Computed values

r2SCAN run on Te diffusion along the Σ5 (310)[001] symmetric tilt grain boundary in fcc Ag (remark: this method missed its lab check) finished: E_seg relative to the most stable bulk Ag site (negative = bound) = -0.64 eV